First-principles data

* InScO3 (R3m): SevenNet-l3i5+D3(BJ) (machine-learned potential) isotropic shear modulus μ (Hill approximation) 55.02 GPa, modulus of elasticity (Hill average) 147.2 GPa, elastic constant C11 239.9 GPa, elastic constant C12 153.5 GPa, elastic constant C13 81.79 GPa, elastic constant C33 250.7 GPa
* ScSiO (R-3m): MACE-MPA-0 (machine-learned potential) isotropic shear modulus μ (Hill approximation) 45.88 GPa, modulus of elasticity (Hill average) 112.7 GPa, elastic constant C11 128.6 GPa, elastic constant C12 31.80 GPa, elastic constant C13 45.61 GPa, elastic constant C33 118.5 GPa
* LuWO4 (Cmmm): PET-OMAD-S (machine-learned potential) (remark: doubtful: it relaxed to a cell whose proportions differ from the given one's by over 8%) isotropic shear modulus μ (Hill approximation) 54.70 GPa, modulus of elasticity (Hill average) 148.1 GPa, Voigt-Reuss-Hill Poisson ratio ν_VRH 0.354, isotropic aggregate V_P 5.109 km s⁻¹, v_t (polycrystal) 2.430 km s⁻¹, θ_D from the mean sound velocity 349.5 K
* CaScZn2Ge2 (P-3m1): MACE-MPA-0 (machine-learned potential) isotropic shear modulus μ (Hill approximation) 40.76 GPa, modulus of elasticity (Hill average) 100.3 GPa, elastic constant C11 141.0 GPa, elastic constant C12 43.01 GPa, elastic constant C13 38.14 GPa, elastic constant C33 71.07 GPa
* Ba4NiSbO8 (Cmmm): SevenNet-0 (machine-learned potential) isotropic shear modulus μ (Hill approximation) 26.54 GPa, modulus of elasticity (Hill average) 70.73 GPa, Voigt-Reuss-Hill Poisson ratio ν_VRH 0.333, isotropic aggregate V_P 4.143 km s⁻¹, v_t (polycrystal) 2.075 km s⁻¹, θ_D from the mean sound velocity 272.2 K
* Ag8Ni (I4/mmm): EAM (force field) isotropic shear modulus μ (Hill approximation) 35.11 GPa, modulus of elasticity (Hill average) 95.32 GPa, elastic constant C11 168.8 GPa, elastic constant C12 65.86 GPa, elastic constant C13 99.32 GPa, elastic constant C33 137.5 GPa
* MgLa2SiO6 (R-3): r²SCAN (remark: doubtful: two programs disagree under PBEsol) isotropic shear modulus μ (Hill approximation) 91.91 GPa, modulus of elasticity (Hill average) 236.1 GPa, elastic constant C12 141.1 GPa, Voigt-Reuss-Hill Poisson ratio ν_VRH 0.284, isotropic aggregate V_P 6.898 km s⁻¹, v_t (polycrystal) 3.786 km s⁻¹
* RuCo2Ni (Cm): PET-OMat-S (machine-learned potential) isotropic shear modulus μ (Hill approximation) 103.5 GPa, modulus of elasticity (Hill average) 258.5 GPa, Voigt-Reuss-Hill Poisson ratio ν_VRH 0.250, isotropic aggregate V_P 5.591 km s⁻¹, v_t (polycrystal) 3.230 km s⁻¹, θ_D from the mean sound velocity 471.2 K
* Na2LaYS4 (I-4m2): PET-MAD-S 1.6 (machine-learned potential) isotropic shear modulus μ (Hill approximation) 32.78 GPa, modulus of elasticity (Hill average) 80.91 GPa, elastic constant C11 131.6 GPa, elastic constant C12 28.54 GPa, elastic constant C13 23.73 GPa, elastic constant C33 66.00 GPa
* Pd5RhCo10 (C222): PET-OMat-S (machine-learned potential) isotropic shear modulus μ (Hill approximation) 76.56 GPa, modulus of elasticity (Hill average) 196.2 GPa, Voigt-Reuss-Hill Poisson ratio ν_VRH 0.281, isotropic aggregate V_P 5.001 km s⁻¹, v_t (polycrystal) 2.759 km s⁻¹, θ_D from the mean sound velocity 393.0 K
* MgZrZn (P4/nmm), on the lattice of MgZrAg: PET-OMat-S (machine-learned potential) isotropic shear modulus μ (Hill approximation) 25.75 GPa, modulus of elasticity (Hill average) 65.77 GPa, elastic constant C11 78.26 GPa, elastic constant C12 23.16 GPa, elastic constant C13 44.83 GPa, elastic constant C33 61.23 GPa
* SrNiPdSi (P6_3mc): PET-OMat-S (machine-learned potential) isotropic shear modulus μ (Hill approximation) 24.53 GPa, modulus of elasticity (Hill average) 65.78 GPa, total energy with respect to the R3m structure -0.76 meV per atom, Voigt-Reuss-Hill Poisson ratio ν_VRH 0.341, isotropic aggregate V_P 4.176 km s⁻¹, v_t (polycrystal) 2.053 km s⁻¹
* Ir7Ni3 (C2/m): SevenNet-0 (machine-learned potential) isotropic shear modulus μ (Hill approximation) 75.19 GPa, modulus of elasticity (Hill average) 208.4 GPa, Voigt-Reuss-Hill Poisson ratio ν_VRH 0.386, isotropic aggregate V_P 4.662 km s⁻¹, v_t (polycrystal) 2.007 km s⁻¹, θ_D from the mean sound velocity 283.3 K
* PbHg3Te4 (P-43m): r²SCAN isotropic shear modulus μ (Hill approximation) 3.23 GPa, modulus of elasticity (Hill average) 9.41 GPa, elastic constant C11 41.72 GPa, elastic constant C12 31.83 GPa, elastic constant C44 2.42 GPa, Voigt-Reuss-Hill Poisson ratio ν_VRH 0.455
* Co6PdNi (Pmm2): EAM (force field) isotropic shear modulus μ (Hill approximation) 59.42 GPa, modulus of elasticity (Hill average) 160.6 GPa, Voigt-Reuss-Hill Poisson ratio ν_VRH 0.351, isotropic aggregate V_P 5.296 km s⁻¹, v_t (polycrystal) 2.535 km s⁻¹, θ_D from the mean sound velocity 374.5 K
* Zr2AgAuHg4 (Amm2): MACE-MPA-0 (machine-learned potential) (remark: doubtful: it relaxed to a cell whose proportions differ from the given one's by over 8%) isotropic shear modulus μ (Hill approximation) 25.24 GPa, modulus of elasticity (Hill average) 69.35 GPa, Voigt-Reuss-Hill Poisson ratio ν_VRH 0.374, isotropic aggregate V_P 3.129 km s⁻¹, v_t (polycrystal) 1.404 km s⁻¹, θ_D from the mean sound velocity 171.2 K
* CaRuFeP2 (I-4m2): MACE-MPA-0 (machine-learned potential) isotropic shear modulus μ (Hill approximation) 63.92 GPa, modulus of elasticity (Hill average) 152.9 GPa, elastic constant C11 209.3 GPa, elastic constant C12 59.51 GPa, elastic constant C13 45.57 GPa, elastic constant C33 94.30 GPa
* Hf3Ti3Ge2Si (P-62m): PET-OMat-S (machine-learned potential) isotropic shear modulus μ (Hill approximation) 75.91 GPa, modulus of elasticity (Hill average) 192.0 GPa, elastic constant C11 229.8 GPa, elastic constant C12 89.50 GPa, elastic constant C13 96.26 GPa, elastic constant C33 200.7 GPa
* Ni2RhAl5 (Imm2): SevenNet-l3i5 (machine-learned potential) isotropic shear modulus μ (Hill approximation) 29.94 GPa, modulus of elasticity (Hill average) 84.34 GPa, Voigt-Reuss-Hill Poisson ratio ν_VRH 0.408, isotropic aggregate V_P 5.938 km s⁻¹, v_t (polycrystal) 2.335 km s⁻¹, θ_D from the mean sound velocity 331.5 K
* Ga7P6Sb (Cm): PET-OMAD-S (machine-learned potential) isotropic shear modulus μ (Hill approximation) 40.82 GPa, modulus of elasticity (Hill average) 103.3 GPa, Voigt-Reuss-Hill Poisson ratio ν_VRH 0.265, estimated Vickers hardness (empirical correlation) 6.163 GPa, isotropic aggregate V_P 5.341 km s⁻¹, v_t (polycrystal) 3.020 km s⁻¹
* Fe2Zn3Ge (P6_3/mmc): SevenNet-l3i5 (machine-learned potential) isotropic shear modulus μ (Hill approximation) 21.74 GPa, modulus of elasticity (Hill average) 62.08 GPa, elastic constant C11 169.6 GPa, elastic constant C12 109.2 GPa, elastic constant C13 129.8 GPa, elastic constant C33 254.7 GPa
* TiAl3-type Pd3In (I4/mmm): PET-OMat-S (machine-learned potential) isotropic shear modulus μ (Hill approximation) 44.45 GPa, modulus of elasticity (Hill average) 120.6 GPa, elastic constant C11 186.0 GPa, elastic constant C12 100.8 GPa, elastic constant C13 129.8 GPa, elastic constant C33 172.6 GPa
* Al5As3Se3 (Pmm2): SevenNet-0 (machine-learned potential) isotropic shear modulus μ (Hill approximation) 24.38 GPa, modulus of elasticity (Hill average) 62.13 GPa, Voigt-Reuss-Hill Poisson ratio ν_VRH 0.275, isotropic aggregate V_P 4.628 km s⁻¹, v_t (polycrystal) 2.580 km s⁻¹, θ_D from the mean sound velocity 294.1 K
* Ti5WV4 (P4/mmm), at 4 GPa: MACE-MPA-0 (machine-learned potential) isotropic shear modulus μ (Hill approximation) 20.56 GPa, modulus of elasticity (Hill average) 58.69 GPa, elastic constant C11 162.3 GPa, elastic constant C12 112.0 GPa, elastic constant C13 123.2 GPa, elastic constant C33 169.2 GPa
* Na2SrBe2F8 (R-3m): SevenNet-0+D3(BJ) (machine-learned potential) isotropic shear modulus μ (Hill approximation) 17.55 GPa, modulus of elasticity (Hill average) 47.47 GPa, elastic constant C11 78.05 GPa, elastic constant C12 39.33 GPa, elastic constant C13 35.16 GPa, elastic constant C33 112.7 GPa
* Hf4NiSb (P4/mcc): SevenNet-0 (machine-learned potential) isotropic shear modulus μ (Hill approximation) 23.82 GPa, modulus of elasticity (Hill average) 67.34 GPa, elastic constant C11 165.0 GPa, elastic constant C12 126.4 GPa, elastic constant C13 108.0 GPa, elastic constant C33 154.6 GPa
* BaCuGa2 (Cmcm): PET-OMAD-S (machine-learned potential) isotropic shear modulus μ (Hill approximation) 22.90 GPa, modulus of elasticity (Hill average) 59.44 GPa, Voigt-Reuss-Hill Poisson ratio ν_VRH 0.297, isotropic aggregate V_P 3.522 km s⁻¹, v_t (polycrystal) 1.891 km s⁻¹, θ_D from the mean sound velocity 224.2 K
* HfTaCr2C4 (R-3m): PET-OMat-S (machine-learned potential) isotropic shear modulus μ (Hill approximation) 139.5 GPa, modulus of elasticity (Hill average) 343.9 GPa, elastic constant C11 394.2 GPa, elastic constant C12 133.7 GPa, elastic constant C13 123.0 GPa, elastic constant C33 381.4 GPa
* RuF2Cl2 (Cmmm), on the lattice of RuF2Br2: r²SCAN+rVV10 isotropic shear modulus μ (Hill approximation) 9.46 GPa, modulus of elasticity (Hill average) 21.32 GPa, largest local magnetic moment (spin contribution) 1.556 Bohr magnetons, Voigt-Reuss-Hill Poisson ratio ν_VRH 0.127
* Nb2HfTaC2N2 (C2/m): SevenNet-0 (machine-learned potential) isotropic shear modulus μ (Hill approximation) 106.8 GPa, modulus of elasticity (Hill average) 285.2 GPa, Voigt-Reuss-Hill Poisson ratio ν_VRH 0.335, isotropic aggregate V_P 6.295 km s⁻¹, v_t (polycrystal) 3.135 km s⁻¹, θ_D from the mean sound velocity 465.2 K
* Cr3Pt7 (C2/m): MACE-MPA-0 (machine-learned potential) isotropic shear modulus μ (Hill approximation) 98.85 GPa, modulus of elasticity (Hill average) 257.6 GPa, Voigt-Reuss-Hill Poisson ratio ν_VRH 0.303, isotropic aggregate V_P 4.554 km s⁻¹, v_t (polycrystal) 2.421 km s⁻¹, θ_D from the mean sound velocity 326.7 K
* Ti8Co3Ag (P4/mmm): PET-OMat-S (machine-learned potential) isotropic shear modulus μ (Hill approximation) 59.21 GPa, modulus of elasticity (Hill average) 154.2 GPa, elastic constant C11 219.7 GPa, elastic constant C12 84.48 GPa, elastic constant C13 94.84 GPa, elastic constant C33 184.3 GPa